1. YPt2Cu (P4/mmm), on the lattice of YPt2Pd: PBEsol frequency of the lowest Γ-point optical mode (negative values denote imaginary frequencies) 67.84 cm⁻¹, phonon-limited basal-plane resistivity at 300 K 10.56 μΩ-cm, ρ_c (phonon-limited, 300 K) 8.112 μΩ-cm, electron-phonon mass enhancement parameter λ 0.130, electron mean free path at 300 K 28.67 nm
2. Ca2CuZn (R3m): rVV10 atomic volume 27.7 Å3/atom
3. B2Ba2MgO6 (R-3m): HSE06 theoretical VBM–CBM gap 6.61 eV
4. IrMgTiZn (F-43m): HSE06 DOS within ~0.2 eV of E_F 0.578 states/eV per atom, mean Fermi speed 4.275 10⁵ m/s, G_VRH 51.58 GPa, Hill-averaged Young's modulus 138.6 GPa, single-crystal elastic constant C11 185.1 GPa, single-crystal elastic constant C12 129.3 GPa